Calculated properties

[r2SCAN] Ga₂Ni₄Ti₃ (space group No. 164): plasma frequency ωp = 2.01 eV, vF,rms = 1.59 ×10⁵ m/s, resistivity–mean free path product (ρλ) = 21.6 ×10⁻¹⁶ Ω m², smallest intraband plasma frequency = 1.96 eV, ħω_p (max) = 2.12 eV, ρλ product along the best axis = 20.8 ×10⁻¹⁶ Ω m²
[r2SCAN] Pt₆Sr₂BAs (space group No. 107): R(450 nm) = 55 %, R(550 nm) = 58 %, R(633 nm) = 58 %, R(650 nm) = 59 %
[r2SCAN] PtMn₂Hf₃ (space group No. 123): mean Hf Bader volume = 13.9 Å3, mean Mn Bader volume = 17.0 Å3, mean Pt Bader volume = 22.5 Å3
[r2SCAN+rVV10] PuTe (space group No. 225): density of states at the Fermi level = 1.08 per eV per atom
[r2SCAN] Ti5Mn4Al (space group P4/mmm): volume scaling exponent of the magnetic moment = 5.14, bulk modulus −V(∂P/∂V) = 107 GPa
[r2SCAN] CuPtPSe2 (space group Cmc21): occupation n_4p per Se atom = 4.5, mean energy of the filled selenium 4p states measured from the Fermi level = -4.26 eV
[HSE06] AuO₂Cl (space group No. 15): calculated band gap = 0.9 eV
[r2SCAN] CrTi₄C₅ (space group No. 166): net magnetization = 0.0 μB per atom
[HSE06] C₁₁H₁₆N₄O₂S (space group No. 2): calculated minimum direct band gap = 4.12 eV, calculated Eg^SOC = 4.12 eV
[r2SCAN] Au₃NiLa₃ (space group No. 44): occupation n_5d per Au atom = 9.5, mean energy of the filled gold 5d states measured from the Fermi level = -5.00 eV
[r2SCAN+rVV10] C13H14CuN4O2S (space group P-1): V/N = 10 Å3/atom
[r2SCAN] AgRb₂CsF₆ (space group No. 14): ΔEf = -2.3 eV per atom